Computed values

the La-Pt-Sn compound LaPt5Sn2 in Immm, no. 71 was studied in DFT (r2SCAN), where its reflectance (450 nm) equals 50 %, its reflectance (550 nm) equals 58 %, its reflectance (633 nm) equals 58 % and its reflectance (650 nm) equals 59 %.

Within DFT (r2SCAN), the Ti-Ta compound TiTa5 in P21/m, no. 11 is found to have an absorption of a small sphere in water (400 to 700 nm) of 20 μm²/μm³ and an absorption of a small sphere in water (700 to 1350 nm) of 3.3 μm²/μm³.

Within DFT (r2SCAN), samarium dysprosium yttrium nitride (Sm2DyYN4) in P2/m, no. 10 is found to have a volume of 15.4 Å³ per atom.

Within DFT (r2SCAN), the Ni-Pt compound Ni3Pt in C2/m, no. 12 is found to have an interband ε2 (0.5 eV) of 84, an interband ε2 (0.75 eV) of 61, an interband ε2 (1 eV) of 42, an interband ε2 (1.25 eV) of 37, an interband ε2 (1.5 eV) of 36 and an interband ε2 (2 eV) of 22.